DFT results

Task: estimate the PBEsol result for MgHfN2 (I-42d).
Answer: volume 13.9 Å³ per atom

Task: estimate the PBEsol result for YInN2 (P4/mmm).
Answer: elastic constant C44 107.9 GPa, Poisson's ratio (Hill average) 0.234, longitudinal speed of sound in a polycrystal 6.612 km/s, transverse speed of sound in a polycrystal 3.896 km/s and elastic Debye temperature 539.0 K

Task: estimate the LDA result for Zr2Ti3N5 (C2/m).
Answer: calculated band gap 0.00 eV

Q: What does r2SCAN give for TaNbBi2O10 (Pm)?
A: The mean distance from the Bi site to its 5 nearest neighbours is 2.051 Å.

Q: What does MACE-MPA-0 (machine-learned potential) give for TaCo6Ge6 (P6/mmm) (remark: without LO-TO splitting)?
A: The highest zone-center phonon is 339 cm⁻¹.

Q: What does PBEsol give for Li2SrSnS4 (I-42m) (uniaxial ε_[100] = +2.4%, ε⊥ = 0)?
A: The lowest optical phonon at the zone centre (negative if imaginary) is 91.63 cm⁻¹, the mean electronic relative permittivity is 5.304 and the long-wavelength refractive index (mean over directions) is 2.303.

Task: estimate the PBE result for TaWMo2N4 (P3m1) (under uniaxial strain of +1% in the [0001] direction).
Answer: density of states within about 0.4 eV of the Fermi level 0.419 states/eV per atom

Q: What does r2SCAN give for PtCu5 (C2/m) (+1% uniaxial strain along [001], other dimensions held)?
A: The mean distance to the nearest neighbour is 2.529 Å, the shortest distance from Pt to its first shell of neighbours is 2.606 Å and the longest distance from Pt to its first shell of neighbours is 2.692 Å.

Q: What does PBE give for a freestanding sheet of NbS2?
A: The work function is 6.06 eV.

Q: What does PBE give for Ge2BiSb3S8 (C222)?
A: The formation energy is -0.15 eV per atom.

Q: What does SevenNet-l3i5+D3(BJ) (machine-learned potential) give for ZnSn3O4 (I4mm) (remark: doubtful: the cell is unstable against strain in DFT)?
A: The elastic constant C44 is 7.59 GPa and the Poisson's ratio (Hill average) is 0.314.

Task: estimate the PBEsol result for SnZrO3 (R3m) (-1% equibiaxial strain in (0001)).
Answer: volume 14.3 Å³ per atom